DFT results

Calculations on Ru₃Rh₄ in #139 with r²SCAN yield a bulk modulus of 304 GPa.